Computed values

According to r2SCAN on HSE06 geometries, Cl on O's site next to Ga on Zr's site in monoclinic ZrO2 (space group P21/c) (charge -1, spin 1/2, on the O site with 3 Zr at a mean 2.09 Å, about C1 symmetry, nucleus: Zr with 6 O at 2.12 to 2.29 Å and 1 Cl at 2.51 Å, with the most spin) (remark: hardly checked against measurements for such a metal; this charge is never the stable one; much of the isotropic part may be the PAW potential's error; the isotropic part is numerically unsure by about 3 MHz; the orbital term is left out, and may be large; the isotropic part lacks core polarization; in a test radical the isotropic part was over 25% off the all-electron value) has an a_iso(⁹¹Zr) of 44.8 MHz.